Calculated properties

According to PET-OMat-S (machine-learned potential), Zr5S4 (space group I4/m, No. 87) has an incompressibility of 91 GPa.
According to MACE-MPA-0+D3(BJ) (machine-learned potential), RbCdIrCl6 (space group P312, No. 149) has an incompressibility of 16 GPa.
At the PET-MAD-S 1.6 (machine-learned potential) level, LaRuPdSi2 (space group I-4m2, No. 119) shows an incompressibility of 104 GPa.
At the GGA-PBEsol level, PbSnSSe (space group R3m) shows an incompressibility of 57 GPa.
According to rVV10, NiTa2S6 (space group C2/m, No. 12) has an incompressibility of 48 GPa.
At the PET-OMat-S (machine-learned potential) level, SrCaMgP2 (space group Cmc21) shows an incompressibility of 44 GPa.
According to GGA-PBEsol, ZrIrP (space group P-62m, No. 189) has an incompressibility of 233 GPa.
According to PET-OMat-S (machine-learned potential), VCr3 (space group Cmcm) has an incompressibility of 219 GPa.
At the SevenNet-0 (machine-learned potential) level, Sr2TaNO3 (space group Cmcm, No. 63) shows an incompressibility of 112 GPa.
According to GGA-PBEsol, Ba5Ga2Bi5 (space group C2/m, No. 12) has an incompressibility of 31 GPa.
According to MACE-MPA-0 (machine-learned potential), Au3InGaSb (space group P21/m, No. 11) has an incompressibility of 70 GPa.
At the r²SCAN level, YScVAsO8 (space group I-4m2, No. 119) shows an incompressibility of 148 GPa.
According to rev-vdW-DF2, In2SnGeTe4 (space group P2/m) has an incompressibility of 41 GPa.
According to HSE, Rh4As4TeSe3 (space group R3) has an incompressibility of 146 GPa.
According to GGA-PBEsol, CsHBr2 (space group I4/mcm, No. 140) has an incompressibility of 11 GPa.
According to GGA-PBEsol, Zr8Ga3Co (space group P422, No. 89) has an incompressibility of 117 GPa.